{"compound": "bare W(110)", "system": "surface W atom (bonded to H and 10 W; level with the adsorbate-free surface's top heavy atom; one of 3 alike) beside reacted Ta(NMe2)5 (split into C8H24N4Ta (on W) and C2H6N (on W)), coverage 0.88 per nm²", "method": "PBEsol ΔSCF on r²SCAN+rVV10 geometries", "remark": "its lab check passed, but had no case like this; other products may be lower", "W 4f7/2 binding energy (referenced to the Fermi level, calibrated to one measured line) [eV]": 31.11, "W 4f7/2 core-level shift with respect to the substrate line [eV]": -0.28}
{"compound": "sandwich of m-phase HfO2(010) between tungsten (110) slabs (oxygen content raised by 5.6 atoms per nm²)", "system": "W atom (bonded to 1 O at 2.41 Å, 8 W at 2.57 to 3.22 Å and 1 Al at 2.69 Å; bonded to the added Al; in the electrode's outer plane) at Al on W's site (in the electrode's outer plane) in a stack", "method": "LAK ΔSCF on r²SCAN geometries", "remark": "atoms' shifts narrowly missed their lab check; one small model of the interface", "W 4f7/2 binding energy relative to the Fermi level, calibrated to one measured line [eV]": 30.77, "W 4f core-level shift relative to the mean binding energy inside the defect-free electrode [eV]": -0.39}